Computed values

Calculations on cubic NiPtGe (#216) with DFT (LDA) yield a near-Fermi-level density of states (DOS, window half-width ≈ 0.2 eV) of 0.548 states/eV per atom and an average Fermi velocity of 5.298 10⁵ m/s.

Calculations on rhombohedral ordered SnS₀.₂₅Se₀.₂₅Te₀.₅ (#160) ((112̄0) in-plane biaxial strain of +3.6%) with SOGGA (remark: doubtful: the cells may differ in a second way, such as a distortion that only some of them made, so their differences needn't come from the stated change) yield a calculated VBM–CBM gap of 0.00 eV.

With TASK, we obtain for InGaAl2P2Sb2 (P2) a calculated VBM–CBM gap of 1.15 eV.

Calculations on tetragonal BaLaHf₂O₅ (#123) with DFT (r2SCAN) (remark: doubtful) yield an e-ph coupling constant of 0.409.